First-principles data

| Compound | Space group | Theory | Remark | Formation energy referenced to the P-1 phases of CaTi2O5 and CaPb2O5 [meV atom⁻¹] |
|---|---|---|---|---|
| CaTiPbO5 | P-1 | MACE-MPA-0+D3(BJ) (machine-learned potential) | doubtful: the cell and its end members may not have kept one structure | 35.15 |